Calculated properties

1. sphalerite (zinc sulfide), P incorporated on the S sublattice (PS), charge 0, D2d but nearly Td symmetry, local vibrational mode: the only one, 2-fold degenerate, in a phonon gap: RPBE at r2SCAN's lattice (remark: its lab check passed, but had no case like this; the cell may be too small; may depend on the cell's size and k-points) harmonic wavenumber 264 cm-1
2. the reaction CH3CH(CH3)OH* → CH3CH(CH3)O* + H* on Mo(110) precovered with 2.3 (EtCp) per nm², 1.75 nm² cell: harmonic transition-state theory on RPBE//rev-vdW-DF2 (remark: any barrier to entering the layer is left out; may be too fast, as any rise to the separated fragments isn't counted) log10(sr) at 300 °C, with sr the reactive sticking coefficient without blocking by the layer -12.6
3. splitting of surface-bound N2H4 into surface-bound NH2NH and H on the rhodium (111) surface already carrying 1.3 cyclopentadienyl ligands per square nanometer, 1.57 nm² cell: optB88-vdW//rev-vdW-DF2 (remark: not checked against measurements) ΔrE for separately adsorbed species -0.39 eV
4. loss of one H atom from adsorbed CH3CH2OH to the Ir(111) surface, leaving CH3CH2O* and H*, at a CH2CHCH2 precoverage of 2.9 per nm², 1.03 nm² cell: harmonic transition-state theory on r2SCAN+rVV10//rev-vdW-DF2 (remark: the same calculation in rev-vdW-DF2 missed its lab check on clean surfaces' barriers; any barrier to entering the layer is left out) log10(sr) at 300 °C, with sr the reactive sticking coefficient without blocking by the layer -2.8
5. Ru-site P at the coincidence interface of RuAl(110) on O-terminated α-quartz SiO2(0001), one solute atom per 1.26 nm², matched at 10:6 surface cells, rotated by 0°, SiO2 strained by 1.1% and -1%: RPBE (remark: not checked against measurements; an idealized interface, with no sites tried inside the SiO2; the partner has distorted; the host has moments that may be an artifact; the interface was relaxed in a higher electronic state) impurity segregation energy at the most favourable site with respect to a substitutional lattice site in bulk RuAl (negative = exothermic) -3.15 eV
6. TiSi2 (titanium disilicide) [Fddd, #70], Cd incorporated on the Si sublattice (CdSi): RPBE on r2SCAN geometries (remark: not checked against measurements) defect formation energy of dissolved Cd, chemical potentials fixed by bulk Cd and bulk Si 2.28 eV
7. hydroxylated anatase TiO2(001), with 4.7 terminal OH per nm², Br atom (in Br3Ti; bonded to Ti; accepting an H bond from O) of the adsorbed product of the step O-H* + TiBr4 → O-TiBr3* + HBr, coverage 0.78 per nm²: r2SCAN on r2SCAN+rVV10 geometries (remark: the real surface's full reconstruction is left out; the product may have lower forms) Bader atomic charge q(Br) in the electronic ground state -0.48 e, final-state Bader charge of Br, including the core-hole charge 0.14 e, ΔN_Bader of the adsorbate (core-hole state minus ground state, overestimates charge transfer) 0.21
8. (101) surface of α-cristobalite SiO2 with 4.9 Q³ silanols/nm², band of the antisymmetric Si-Cl stretch of Cl bonded to Si (mixed with the skeletal bend at Si bonded to three Cl and O; 3 modes per cell) at the reacting site after the step Hf-O-H* + SiCl4 → Hf-O-SiCl3* + HCl (earlier: HfCl4 binds at O-H and loses Cl as HCl, then H2O replaces the grafted group's Cl with OH, releasing HCl (three times)), 1.6 nm² cell: r2SCAN+rVV10 (remark: not checked against measurements; the product may have lower forms) infrared intensity per cell for polarization perpendicular to the surface 180 km/mol
9. clean monoclinic HfO2(001) slab, Cl atom (in Cl3Si; bonded to Si, and to Hf of the surface) of reacted SiCl4 (split into Cl3Si (on Hf and O) and Cl (on Hf)), coverage 0.95 per nm²: r2SCAN+rVV10 (remark: the surface is metastable, as it has a lower form; includes a rearrangement of the slab; other products may be lower) bond distance R(Cl–Si) 2.08 angstrom, adsorbate–surface Cl–Hf bond length 2.91 angstrom, vertical position with respect to the top non-H surface atom prior to adsorption 1.7 angstrom
10. product complex of the gas-phase protolysis Ti(N(CH3)2)4 + HI → Ti(N(CH3)2)3I + HN(CH3)2, singlet: r2SCAN-D4//ωB97X-D3(BJ) (remark: not checked against measurements) enthalpy minus the summed enthalpies of the isolated reactants, all at 298 K -130.9 kJ mol⁻¹
11. GaN:Bi (P63mc, [Bi] = 2.7×10²¹ cm⁻³, 6.25% of N sites), periodic array of neutral dopants, at the undoped r2SCAN lattice, no spin-orbit coupling: TASK on r2SCAN geometries (remark: not checked against measurements) calculated mean energy of the third-lowest impurity band in the gap (above the valence band edge) 2.18 eV, calculated bottom of the third-lowest impurity band in the gap (above the valence band edge) 1.27 eV, calculated top of the third-lowest impurity band in the gap (above the valence band edge) 2.86 eV, filling of the third-lowest impurity band in the gap 100 %, share on Bi of the third-lowest impurity band in the gap 38 %, share on Bi's neighbors of the third-lowest impurity band in the gap 24 %
12. H at an interstitial site in amorphous Al-Sn-Zn oxide (Al:Sn:Zn = 1:2:4 at. ratio): DD-PBE0 (remark: a learned potential made the glass; not checked against measurements; in r2SCAN it would probably ionise first at some sites) σ of the lowest single-hop Em over sites (H transfer from metal to metal, charge -1) 0.45 eV
13. amorphous multicomponent oxide with In, Ga and Zn cations in a mole ratio of 2:3:1, In atom (neighbours O at 2.04, 2.07, 2.11 and 2.21 Å; H at 1.85 Å; nearest metal Ga at 3.16 Å; 1.85 Å from the defect) at an O vacancy holding two H (charge 0; as two H on metals; the missing O was bonded to 1 In and 2 Ga; nearest metals Ga at 2.0 Å, In at 2.1 Å, Ga at 2.5 Å, In at 3.0 Å and Ga at 3.4 Å): DFT-r2SCAN (remark: such values missed their lab check, which had only other elements; a learned potential made the glass) quadrupole coupling constant C_Q of ¹¹⁵In -210 MHz, EFG asymmetry parameter η 0.47
14. tetragonal strontium titanate [I4/mcm, #140], Al-vacancy pair (AlTi–VO), charge +1, on the O site with 2 Ti at 1.96 Å and 4 Sr at 2.76 Å: DFT-r2SCAN (remark: such values missed their lab check, which had only other elements) initial-state Sr 3d BE shift vs. the perfect crystal (avg. of 4 atoms, 3.0 Å from defect center) -0.16 eV, initial-state ΔBE(Ti 2p) vs. defect-free crystal (single atom at r = 3.2 Å from defect center) -0.44 eV, initial-state ΔBE(Sr 3d) vs. defect-free crystal (single atom at r = 3.9 Å from defect center) 0.06 eV
15. tetragonal rutile tin dioxide, Ga-vacancy pair (GaSn–VO), charge +2, spin 1/2, about Cs symmetry, nucleus: O with 1 Ga at 1.96 Å and 2 Sn at 2.11 Å, 2.74 Å from the atom with the most spin, mean of 2 alike: DD-PBE0 on HSE06 geometries isotropic hyperfine parameter a for ¹⁷O -4.52 MHz, electron–nuclear dipolar coupling constant T for ¹⁷O (A∥ = A_iso + 2T) -5.64 MHz, ¹⁷O nuclear quadrupole coupling e²Qq/h 6.50 MHz, Voronoi spin population of the atom 0.029 electrons
16. SiH3SiH2 adsorbed on Si-terminated NbSi2(10-12) precovered with 3.9 N(CH3)2 per nm², 1.53 nm² cell: rev-vdW-DF2 (remark: this method missed its lab check on clean surfaces; the surface itself rearranges; the layer rearranges into a higher form than its reference, and a lower one may exist; an adsorbed state may be short-lived) E_form using SiH4 gas and H2 gas as references -0.80 eV, change in adsorbate binding energy from the clean surface (positive = weakened, negative = strengthened) 0.64 eV